Compound; Space group; System; measured; Functional; Refractive index at 589 nm including excitonic effects
monoclinic Li₃BrICl; Cc; -; -; G0W0+BSE; 1.766
orthorhombic ordered Sc₀.₂₅Al₀.₇₅N; Amm2; -; -; HSE06+BSE; 2.395
zinc blende aluminum nitride; -; -1.5% uniaxial deformation along [111], cell otherwise fixed; unstrained AlN (wurtzite, P63mc): refractive index 2.15 (300 K, infrared); HSE06+BSE; 2.256
rhombohedral MgZn₂S₃; R3m; same cell size and shape as CdZn₂S₃; -; HSE06+BSE; 2.439
4H-silicon carbide; P6₃mc; ε_biax = -1.5% in the (112̄0) plane, all other strains zero; unstrained SiC (4H, P63mc): refractive index 2.64 (at 600 nm); HSE06+BSE; 2.677
monoclinic CsKBe₂Br₆; Cm; -; -; G0W0+BSE; 1.720
Li3Sb; Fm-3m; +3% biaxial strain in the (001) plane, other dimensions held; -; G0W0+BSE; 3.861
inverse spinel magnesium orthostannate; Imma; -; -; HSE06+BSE; 1.920
trigonal ScInAlN₃; P3m1; -; -; HSE06+BSE; 2.842
tetragonal BeMg₃Se₄; I4̄2m; -; -; HSE06+BSE; 2.430
orthorhombic LuSBr; Pmmn; -; -; HSE06+BSE; 2.437
trigonal Sr₂CaO₃; P3̄m1; (0001)-plane biaxial strain: -0.5%; -; G0W0+BSE; 1.959
HfO2; P42/nmc; +3% biaxial strain in the (110) plane, other dimensions held; unstrained HfO2 (phase not stated): refractive index 1.95 (infrared); HSE06+BSE; 2.245
orthorhombic YHS₂; Pmn2₁; -; -; HSE06+BSE; 2.443
In2GaF5; I4mm; +1% uniaxial strain along [110]; -; G0W0+BSE; 1.897
tetragonal MgGa₂GeN₄; I4̄2m; same cell size and shape as MgAl₂GeN₄; -; HSE06+BSE; 2.292
trigonal La₃LuO₆; P3m1; at p = 20 GPa; -; HSE06+BSE; 2.228
hexagonal magnesia; P6₃mc; -; MgO (periclase, Fm-3m): refractive index 1.737 (single crystal, at 589 nm, synthetic); HSE06+BSE; 1.792
orthorhombic beryllium silicon nitride; -; (001)-plane biaxial strain: +0.8%; -; G0W0+BSE; 2.118
zinc metagermanate ilmenite; -; -; -; G0W0+BSE; 2.011
trigonal Sr₃SSe₂; P3̄m1; -; -; G0W0+BSE; 2.247
monoclinic Sr₅MgO₆; C2/m; (100)-plane biaxial strain: +3%; -; HSE06+BSE; 2.022
rock salt zinc(II) oxide; -; under uniaxial strain of -1% in the [001] direction; unstrained ZnO (wurtzite, P63mc): refractive index 2.029 (one of two listed values); HSE06+BSE; 2.239
orthorhombic SnHf₂SiO₈; Cmmm; -; -; G0W0+BSE; 2.009
tetragonal calcium magnesium oxide; P4/nmm; -; -; G0W0+BSE; 1.919
orthorhombic MgCa₃O₄; Cmmm; -; -; HSE06+BSE; 1.919
alpha-silver gallium oxide; R3̄m; [112̄0]–[0001] shear strain: +4.5%; -; HSE06+BSE; 2.521
rhombohedral yttrium orthoaluminate; R3̄c; -; YAlO3 (Pnma): refractive index 1.95; HSE06+BSE; 2.080
trigonal BaSrCa₂O₂Se₂; P3m1; -; -; HSE06+BSE; 2.290
tetragonal BaHAt; P4/nmm; -; -; HSE06+BSE; 2.407
orthorhombic ordered Hf₀.₅Zr₀.₅O₂; Pmn2₁; under uniaxial strain of -3% in the [100] direction; -; HSE06+BSE; 2.427
rhombohedral Lu₂BiSbO₆; R3; (0001)-plane biaxial strain: -0.5%; -; HSE06+BSE; 2.419